First-principles data

Formula & Symmetry & System & Functional & Remark & Result \\
\hline
amorphous Hf2Si2O5N2 & - & reaction Hf-O + NH3 → Hf-NH2 + H-O of one molecule with one Hf-O bond, at one 2.33 Å bond picked as typical, with the attacked Hf bonded to 5 O and 2 N, and the leaving O to 1 Si and 2 Hf at angles of 87° and 108° to the bond & transition-state theory on r2SCAN+rVV10 & not checked against measurements; a learned potential made the glass; other bonds change too; may be several orders of magnitude too high; the search is unsure in glasses with a metal; the attacked bond doesn't fully break; no tunnelling or back reaction & log10 of the reaction rate per bond in s⁻¹ at 25 °C, in equilibrium with the gas at 1 bar -22.2 \\
gaseous ZnEt(iPr) & - & name: ethyl(isopropyl)zinc & binary-encounter-Bethe (BEB) theory on Hartree-Fock orbitals with an ωB97M-V threshold & this method missed its lab check & peak value of the total electron ionisation cross-section Q_ion 16.8 Å² \\
tetragonal (P42/nmc) HfO2 with Y on 12.5% of the cation sites and compensating vacancies on 3.12% of the O sites, with the dopants clustered on neighbouring sites & - & stress-free, Hf28Y4O62 cell & HSE06 on r2SCAN+rVV10 geometries & the same calculation in r2SCAN+rVV10 missed its lab check & ΔE relative to the polar Pca2_1 phase -1.3 meV per formula unit \\
P interstitial in a-TiB2 & - & seeded in the largest open-volume sites and relaxed, site-averaged & DFT-r2SCAN & not checked against measurements; a learned potential made the glass; the glass settled further at some sites; an estimate, as the glass settled further at some sites & heat of solution relative to bulk P -0.13 eV \\
substitutional Mg on the Si site 4.6 Å below the Si/Ti-terminated C54-TiSi2(131) surface & - & a < b < c setting & BEEF-vdW on rescaled rev-vdW-DF2 geometries & the same calculation in rev-vdW-DF2 missed its lab check on pure metals & substitutional energy of Mg at the Si site (μ_Mg and μ_Si from the pure solids) 1.59 eV \\
Ge(001) with an overlayer of GeO2 & - & Ge dangling bond (backed by two Ge and one O) (charge 0; spin moment 1 μB; 0.8 Å into the Ge from the interface; nearest its centre are Ge at 0.0 Å, O at 1.8 Å and Ge at 2.5 Å) in a stack & PBEsol on HSE06 geometries & atoms' shifts narrowly missed their lab check; one small model of the interface & change in initial-state Ge 2p binding energy caused by the defect at one atom 3.4 Å from its centre 0.05 eV; change in initial-state Ge 2p binding energy caused by the defect at one atom 3.8 Å from its centre 0.07 eV; mean initial-state O 1s core-electron binding energy shift (ΔCEBE) induced by the defect on 2 atoms lying 3.9 Å from its centre 0.05 eV; mean initial-state Ge 2p core-electron binding energy shift (ΔCEBE) induced by the defect on 2 atoms lying 3.9 Å from its centre 0.00 eV; mean initial-state Ge 2p core-electron binding energy shift (ΔCEBE) induced by the defect on 2 atoms lying 4.1 Å from its centre -0.01 eV; change in initial-state O 1s binding energy caused by the defect at one atom 4.2 Å from its centre 0.00 eV \\
low quartz (silica) & - & P-B pair (P_Si–B_Si), N↑ − N↓ equivalent to 1 μB at q = -1 and 0 μB at q = -2, higher-lying local minimum at q = -2 & DFT-r2SCAN & one charge is never the lowest (negative U); the pair isn't bound at some charges; such values missed their lab check & E_rel (q = -1, from the q = -2 geometry) 2.12 eV; Huang–Rhys factor in charge state -1, starting from the geometry of charge state -2 46; 1D effective phonon energy ħΩ, charge -1, -1/-2 CCD 41 meV; E_rel (q = -2, from the q = -1 geometry) 2.08 eV; Huang–Rhys factor in charge state -2, starting from the geometry of charge state -1 64; 1D effective phonon energy ħΩ, charge -2, -1/-2 CCD 28 meV \\
RuF5 + AlCl3 → AlCl3F + RuF4 reaction with all species adsorbed on Al/Ru-terminated RuAl(110) & - & - & r2SCAN+rVV10//rev-vdW-DF2 & the same calculation in rev-vdW-DF2 missed its lab check; the path may rise further; only an estimate, as no saddle converged; the slab's lower magnetic state isn't used; further bonds break past the saddle; the top lies below the separated reactants or products & ETS − EIS, with the reactants adsorbed separately as the initial state -0.02 eV \\
Cl stripping from SiCl3N(C(CH3)(NCH(CH3)2))(CH(CH3)2)* to SiCl2N(C(CH3)(NCH(CH3)2))(CH(CH3)2)* + Cl* on NiSi(010) with Ni/Si termination (axes b < a < c) & - & - & harmonic transition-state theory on r2SCAN+rVV10//rev-vdW-DF2 & the same calculation in rev-vdW-DF2 missed its lab check on barriers; a lower, chelated state may have been missed & log10 of the forward rate constant in s⁻¹ at 200 °C 5.7; log10 of the forward rate constant in s⁻¹ at 300 °C 6.9; log10 of the forward rate constant in s⁻¹ at 400 °C 7.7 \\
As on Ga's site near the interface of HfO2 on GaAs(110) & - & 1.1 Å into the GaAs from interface 2, the lower (110) face of GaAs against HfO2, at a site bonded to 3 As + 1 O & DFT-HSE06 & one site in one model; includes a wider rearrangement of the stack; the defect moves or rebonds away from this site; not converged with the cell's size; this method missed its lab check; includes rebonding & configuration coordinate displacement ΔQ for the 0/-2 transition 19.9 amu^½ Å \\
a-InGaZnO (In:Ga:Zn = 5:1:3) & - & Zn atom (bonded to 4 O; 3.68 Å from the defect) at an O vacancy holding one H (charge -1; as H on metal; the missing O was bonded to 2 In, 1 Ga and 1 Zn; nearest metals Ga at 1.8 Å, In at 2.1 Å, In at 2.2 Å, Zn at 2.2 Å and In at 3.5 Å) & DFT-r2SCAN & such values missed their lab check; a learned potential made the glass; it may ionize in a larger cell; metals trap two of the electrons, and in HSE06 such forms are almost never as stable as charge +1 & C_Q (e²qQ/h) of ⁶⁷Zn 16.7 MHz; η (EFG) 0.65 \\
hydrogen-passivated Si(100)-2×1 surface with one hydrogen atom on each dimer atom & - & etch step (*Si)2(*SiH)SiBr + HBr(g) → (*Si)(*SiH)SiBr2 + *SiH (HBr breaking the Si-Si back bond), 1.18 nm² slab model & r2SCAN+rVV10 & its k-points omit Γ, so the gap may be too wide & E_HOMO − E_vac of the slab before reaction -5.46 eV; LUMO level of the slab before the etch step (E_vac = 0) -3.78 eV; highest occupied energy level of the slab relative to vacuum after the reaction step and removal of any gaseous product -5.63 eV; lowest unoccupied orbital energy ε_LUMO of the slab relative to E_vac (post-step, any volatile product removed) -3.87 eV \\
pristine Ru(0001) & - & band of the in-plane vibration of H bonded to three Ru (the higher in wavenumber of 2 such; one mode per cell) at the reacting site before the step Me* + H* → CH4 (earlier: CH4 dissociates at a bond to H), A_cell = 1.0 nm² & r2SCAN+rVV10 & not checked against measurements & IR intensity per cell with the field normal to the surface 0.0 km/mol \\
gas-phase formation of Ti(CH3O)2F2 and HF from Ti(CH3O)F3 and CH3OH by protonolysis & - & - & CCSD(T)//ωB97X-D3(BJ) & the same calculation in ωB97M-V missed its lab check on activation energies; the saddle lies below the separated products; its basis overbinds saddles with such heavy atoms, so the barrier is probably too low & ΔH‡ (298 K, singlet path, vs. separated reactants) 11.3 kJ/mol \\
gaseous Cu(PMe3) & - & name: (trimethylphosphine)copper & G0W0@ωB97X-D3(BJ)//ωB97X-D3(BJ) & not checked against measurements & binding energy of occupied level 1, counted from the highest, with levels of like energy grouped 5.1 eV; binding energy of occupied level 2, counted from the highest, with levels of like energy grouped 8.0 eV; binding energy of occupied level 3, counted from the highest, with levels of like energy grouped 8.3 eV; binding energy of occupied level 4, counted from the highest, with levels of like energy grouped 8.6 eV; binding energy of occupied level 5, counted from the highest, with levels of like energy grouped 8.8 eV; binding energy of occupied level 6, counted from the highest, with levels of like energy grouped 10.6 eV \\
Ga2O3 in the amorphous state & - & Ga atom (bonded to 5 O at 1.87 to 2.04 Å), sample 8, generated by quenching, no defect introduced & r2SCAN with semicore states & such values missed their lab check; a learned potential made the glass; the sign means little, as η is near 1 & C_Q (e²qQ/h) of ⁷¹Ga 9.1 MHz \\
beta-Si3N4 & P63/m & Ti on Si's site next to interstitial H, net spin 1 μB at charge -2 and 0 μB at charge -3, in a metastable form at charge -2 & HISS & a lower electronic state was found; the pair isn't bound at some charges; such barriers missed their lab check, and real ones can be far lower & classical electron capture barrier at charge -2 from the configuration coordinate diagram 0.14 eV; ΔEb for e⁻ capture (Marcus), initial charge state -2 0.14 eV \\
α-Al2O3 & R-3c & C on Al's site next to Cl on O's site, charge +1, spin 1/2, about C1 symmetry, nucleus: Al with 6 O at 1.85 to 2.17 Å, 2.8 Å from the atom with the most spin & PBEsol on HSE06 geometries & - & ²⁷Al nuclear quadrupole coupling constant (NQCC) 6.61 MHz; atomic spin population (Voronoi partitioning) 0.004 electrons \\
CeO2 & Fm-3m & fluorite-type structure, in tension along [100], other stresses relaxed & RPBE & the same calculation in r2SCAN missed its lab check; in r2SCAN an instability sets in before the peak & ideal tensile strength (first maximum of the true stress) 63.7 GPa \\
CaF2 (111) & - & ligand transfer F* + HBr → Br* + HF, which hands Br to a top Ca atom (originally bonded to 7 F), A = 1.52 nm² per surface cell & HSE06-D3(BJ)//r2SCAN+rVV10 & not checked against measurements & energy of the deepest minimum found relative to the separated reactants -1.12 eV; reaction energy from the most strongly bound state found to the separated products 0.67 eV \\
(2×1)-reconstructed Si0.5Ge0.5(100) surface with each dimer atom terminated by one hydrogen atom & - & etch step (*Ge)(*Si)SiH2 → the surface without it + SiH2(g) (SiH2 leaving; once the site has reacted with 1 H2), at the Si that starts bonded to H at 1.49, H at 1.49, Si at 2.35 and Ge at 2.39 Å, whose 2.39 Å bond breaks, whose 2.35 Å bond breaks, 1.22 nm² cell & r2SCAN+rVV10 & its k-points omit Γ, so the gap may be too wide; one random arrangement of the alloy & E_HOMO − E_vac of the slab before reaction -5.06 eV; LUMO level of the slab before the etch step (E_vac = 0) -3.32 eV; highest occupied energy level of the slab relative to vacuum after the reaction step and removal of any gaseous product -5.17 eV; lowest unoccupied orbital energy ε_LUMO of the slab relative to E_vac (post-step, any volatile product removed) -4.48 eV \\
a free-standing (101) film of 6 cation layers cut from tetragonal (P42/nmc) Hf0.5Zr0.5O2 & - & indexed on a 3.6 × 3.6 × 5.2 Å cell, Hf and Zr in alternate planes, bare, doped with 2 In for Hf and 1 O vacancy per 45 Å² cell, dopants in the middle layers & r2SCAN+rVV10 & not checked against measurements; the doped film is only metastable; the k-mesh can miss a band edge & higher of the two faces' vacuum levels minus the valence band edge energy 7.15 eV; ionisation energy I measured to the lower of the slab's two vacuum levels 6.80 eV; electron affinity referenced to the higher of the slab's two vacuum levels 3.21 eV; electron affinity (E_vac − EC), lower-E_vac surface 2.86 eV; calculated electronic band gap (counting any surface states) 3.93 eV \\
pristine monoclinic HfO2(001) & - & surface Hf atom (bonded to 6 O, and to F of the adsorbate; 1.2 Å below the adsorbate-free surface's top heavy atom) beside intact adsorbed BF3, adsorption density 0.95 nm⁻² & HSE06 ΔSCF on r2SCAN+rVV10 geometries & its lab check passed, but had no case like this; the surface is metastable, as it has a lower form; partly dissociated, with a bond stretched by over 18%; at best metastable, as a reacted form is lower; a bond of the surface opens; less sure for a transition metal in a compound & Hf 4f7/2 binding energy shift relative to the substrate peak 0.17 eV \\
h-boron nitride & - & substitutional Br on the N site & DD-RSH-CAM & - & minimum Br–B interatomic distance in charge state -3 2.12 Å; Δr(Br) from the lattice site, q = -3 2.82 Å \\
SnS-type monolayer Sn2STe with Sn and S in the upper half and Sn and Te in the lower half & - & uniform P reversal, clamped lattice & DFT (LDA) & not checked against measurements; the gap closes away from the polar form, so it's sensitive to the k-mesh & switching energy barrier 53.22 meV per 4-atom cell \\
monoclinic ZrO2 & P21/c & Al on Zr's site next to Hf on Zr's site, charge 0, spin 1/2, about C1 symmetry, nucleus: O with 1 Al at 2.11 Å and 2 Zr at 2.32 to 2.33 Å, with the most spin & PBEsol on HSE06 geometries & a lower, rearranged state exists & ¹⁷O hyperfine coupling (Axx + Ayy + Azz)/3 -25.4 MHz; anisotropic part b of the ¹⁷O hyperfine interaction (A∥ = a_iso + 2b) -92.8 MHz; ¹⁷O NQCC -9.54 MHz; atomic spin population (Voronoi partitioning) 0.645 electrons \\
4H-SiC & P63mc & Mg on Si's site next to S on C's site, 4H polytype, charge +1, spin 1/2, on the quasi-cubic site of C and the quasi-cubic site of Si, about C1 symmetry, nucleus: Si with 4 C at 1.85 to 1.89 Å, 1.85 Å from the atom with the most spin & DFT-HSE06 & the isotropic part lacks core polarization & ²⁹Si A-tensor principal component of least magnitude 28.8 MHz; ²⁹Si principal hyperfine coupling constant (intermediate in magnitude) 32.2 MHz; largest-magnitude principal component of A(²⁹Si) 33.4 MHz \\
TiRu & Pm-3m & C at an interstitial site, most favorable position, C surrounded by 2 Ru and 4 Ti atoms, supplied by CH4 decomposition with H2 evolution & PBEsol on rescaled r2SCAN geometries & not checked against measurements & dissolution energy neglecting zero-point vibrations 2.75 eV; energy of dissolution (r2SCAN ZPVE included) 2.22 eV \\
hafnon (hafnium silicate) & - & Si-Si pair (Si_Hf–Si_Hf), charge -1, spin 1/2, about C1 symmetry, nucleus: Si with 4 O at 1.60 to 1.68 Å, part of the defect, 2.89 Å from the atom with the most spin & DFT-HSE06 & this charge is never the stable one; the isotropic part lacks core polarization & ²⁹Si A-tensor principal component of least magnitude 3.47 MHz; ²⁹Si principal hyperfine coupling constant (intermediate in magnitude) 8.83 MHz; largest-magnitude principal component of A(²⁹Si) 8.97 MHz \\
titanium monosilicide & Pnma & vacancy-mediated Ge diffusion, on the Si site, paired with a V_Si, axes b < c < a & DFT-r2SCAN & not checked against measurements & binding energy of the solute–vacancy pair (positive values mean binding) 0.26 eV \\
amorphous gallium zinc oxide with an atomic Ga:Zn ratio of 1:5 & - & Zn atom (bonded to 4 O; 2.63 Å from the defect) at interstitial H (charge -1; as a hydroxyl; nearest metals Ga at 2.2 Å, Ga at 2.5 Å, Zn at 2.6 Å, Zn at 2.6 Å and Zn at 2.9 Å) & DFT-r2SCAN & not checked against measurements; a learned potential made the glass; it may ionize in a larger cell; metals trap two of the electrons, and in HSE06 such forms are almost never as stable as charge +1; without the cell's charged background, about 0.2 eV higher per unit of positive charge; with the core hole its sign may differ & initial-state Zn 1s core-level binding energy shift relative to the Zn average in the defect-free film -0.27 eV; initial-state Zn 1s core-level binding energy shift relative to the same atom in the defect-free structure 0.26 eV \\
dinickel silicide & Pnma & vacancy-O pair (V_Si–O_i) & DFT-r2SCAN & not checked against measurements & formation energy relative to the most stable O site in the extreme Ni-rich limit, where a native defect has zero formation energy 0.00 eV; formation energy relative to the most stable O site in the extreme Si-rich limit, where a native defect has zero formation energy 2.95 eV; formation energy above that of the most favorable O site, for chemical potentials at the middle of their allowed range 1.27 eV \\